Computed values

| Formula | Theory | Remark | Highest stable charge [e] | Lowest stable charge [e] |
|---|---|---|---|---|
| Mg on Mo's site in free-standing monolayer 2H-MoS2 | hybrid DFT (HSE06) | a charge is only barely stable | 1 | -2 |